Calculated properties

amorphous SiO2 with 4.1 F per nm², etch step (*O)SiF3 + *Si-F → *O-*Si + SiF4(g) (SiF4 leaving, with a neighbour's F; once the site has reacted with 2 HF), at the Si that starts bonded to F at 1.56, F at 1.57, F at 1.57 and O at 1.60 Å, whose 1.60 Å bond breaks, 1.45 nm² cell by r²SCAN+rVV10 (remark: one patch of a glass that a learned potential made; one site of one small amorphous model; the surface is metastable, as it has a lower form; charges from the smooth valence density) -> Bader charge of the reacting O atom at the transition state -1.62 e, Bader charge of the reacting F atom at the transition state -0.84 e